Crystal & Space group & System & Theory & Remark & Result \\
\hline
tetragonal ordered Ge$_{0.125}$Si$_{0.875}$C & P$\bar{4}$m2 & carriers: electrons & PBEsol, with HSE06's band energies & - & electron mobility from full matrix elements, along the best axis 2200 cm²/(V s); electron mobility in the basal plane, where the crystal is tetragonal, trigonal or hexagonal 2200 cm²/(V s); electron mobility along c 1500 cm²/(V s); weighted electron mobility, the mobility times the density-of-states mass to the power 3/2 650 cm²/(V s); momentum relaxation time of electrons 340 fs; size of the Seebeck coefficient with 10¹⁸ electrons per cm³, by that model 380 μV/K \\
tetragonal AgZn$_2$InSe$_4$ (silver zinc indium selenide) & I$\bar{4}$2m & carriers: electrons & PBEsol, with HSE06's band energies & - & electron mobility from full matrix elements, along the best axis 1400 cm²/(V s); electron mobility in the basal plane, where the crystal is tetragonal, trigonal or hexagonal 1400 cm²/(V s); electron mobility along c, where the crystal is tetragonal, trigonal or hexagonal 1100 cm²/(V s); weighted electron mobility, the mobility times the density-of-states mass to the power 3/2 53 cm²/(V s); momentum relaxation time of electrons 95 fs; size of the Seebeck coefficient with 10¹⁸ electrons per cm³, by that model 200 μV/K \\
rhombohedral ordered In$_{1.5}$Al$_{0.5}$O$_3$ & R$\bar{3}$ & carriers: electrons & PBEsol, with HSE06's band energies & - & electron mobility from full matrix elements, along the best axis 410 cm²/(V s); electron mobility in the basal plane, where the crystal is tetragonal, trigonal or hexagonal 400 cm²/(V s); electron mobility along c, where the crystal is tetragonal, trigonal or hexagonal 370 cm²/(V s); weighted electron mobility, the mobility times the density-of-states mass to the power 3/2 52 cm²/(V s); momentum relaxation time of electrons 60 fs; size of the Seebeck coefficient with 10¹⁸ electrons per cm³, by that model 270 μV/K \\
tetragonal ZnPtS$_2$ (zinc platinum sulfide) & P4$_2$/mmc & carriers: both & PBEsol, with HSE06's band energies & - & electron mobility from full matrix elements, along the best axis 300 cm²/(V s); electron mobility in the basal plane, where the crystal is tetragonal, trigonal or hexagonal 250 cm²/(V s); electron mobility along c, where the crystal is tetragonal, trigonal or hexagonal 300 cm²/(V s); weighted electron mobility, the mobility times the density-of-states mass to the power 3/2 230 cm²/(V s); momentum relaxation time of electrons 56 fs; size of the Seebeck coefficient with 10¹⁸ electrons per cm³, by that model 440 μV/K \\
Be3N2 & P63/mmc & carriers: electrons & PBEsol, with HSE06's band energies & - & electron mobility from full matrix elements, along the best axis 470 cm²/(V s); electron mobility in the basal plane, where the crystal is tetragonal, trigonal or hexagonal 370 cm²/(V s); electron mobility along c, where the crystal is tetragonal, trigonal or hexagonal 470 cm²/(V s); weighted electron mobility, the mobility times the density-of-states mass to the power 3/2 250 cm²/(V s); momentum relaxation time of electrons 78 fs; size of the Seebeck coefficient with 10¹⁸ electrons per cm³, by that model 400 μV/K \\
delafossite silver aluminium oxide & R$\bar{3}$m & carriers: electrons & PBEsol, with HSE06's band energies & - & electron mobility from full matrix elements, along the best axis 240 cm²/(V s); electron mobility in the basal plane, where the crystal is tetragonal, trigonal or hexagonal 84 cm²/(V s); electron mobility along c 240 cm²/(V s); weighted electron mobility, the mobility times the density-of-states mass to the power 3/2 71 cm²/(V s); momentum relaxation time of electrons 42 fs; size of the Seebeck coefficient with 10¹⁸ electrons per cm³, by that model 390 μV/K \\
stishovite (silicon(IV) oxide) & P4$_2$/mnm & carriers: electrons & PBEsol, with HSE06's band energies & - & electron mobility from full matrix elements, along the best axis 460 cm²/(V s); electron mobility in the basal plane, where the crystal is tetragonal, trigonal or hexagonal 350 cm²/(V s); electron mobility along c, where the crystal is tetragonal, trigonal or hexagonal 460 cm²/(V s); weighted electron mobility, the mobility times the density-of-states mass to the power 3/2 110 cm²/(V s); momentum relaxation time of electrons 99 fs; size of the Seebeck coefficient with 10¹⁸ electrons per cm³, by that model 340 μV/K \\
BeP2 & P21/c & carriers: electrons & PBEsol, with HSE06's band energies & not converged & electron mobility from full matrix elements, along the best axis 870 cm²/(V s) \\
orthorhombic LiAlC (lithium aluminum carbide) & Pnma & carriers: electrons & PBEsol, with HSE06's band energies & - & electron mobility from full matrix elements, along the best axis 1200 cm²/(V s); weighted electron mobility, the mobility times the density-of-states mass to the power 3/2 440 cm²/(V s); momentum relaxation time of electrons 190 fs; size of the Seebeck coefficient with 10¹⁸ electrons per cm³, by that model 380 μV/K; acoustic phonons' share of the electrons' resistance, to the nearest 5% 5 %; electrons' density-of-states mass on HSE06's bands 0.58 mₑ \\
InAlO3 & R3c & carriers: electrons & PBEsol, with HSE06's band energies & - & electron mobility from full matrix elements, along the best axis 240 cm²/(V s); electron mobility in the basal plane, where the crystal is tetragonal, trigonal or hexagonal 240 cm²/(V s); electron mobility along c 170 cm²/(V s); weighted electron mobility, the mobility times the density-of-states mass to the power 3/2 39 cm²/(V s); momentum relaxation time of electrons 41 fs; size of the Seebeck coefficient with 10¹⁸ electrons per cm³, by that model 300 μV/K \\
hexagonal AgScO$_2$ (silver scandium oxide) & P6$_3$/mmc & carriers: electrons & PBEsol, with HSE06's band energies & - & electron mobility from full matrix elements, along the best axis 150 cm²/(V s); electron mobility in the basal plane, where the crystal is tetragonal, trigonal or hexagonal 51 cm²/(V s); electron mobility along c 150 cm²/(V s); weighted electron mobility, the mobility times the density-of-states mass to the power 3/2 58 cm²/(V s); momentum relaxation time of electrons 30 fs; size of the Seebeck coefficient with 10¹⁸ electrons per cm³, by that model 400 μV/K \\
rhombohedral LuBiO$_3$ (lutetium bismuth oxide) & R$\bar{3}$ & carriers: electrons & PBEsol, with HSE06's band energies & - & electron mobility from full matrix elements, along the best axis 49 cm²/(V s); electron mobility in the basal plane, where the crystal is tetragonal, trigonal or hexagonal 16 cm²/(V s); electron mobility along c 49 cm²/(V s); weighted electron mobility, the mobility times the density-of-states mass to the power 3/2 29 cm²/(V s); momentum relaxation time of electrons 13 fs; size of the Seebeck coefficient with 10¹⁸ electrons per cm³, by that model 440 μV/K \\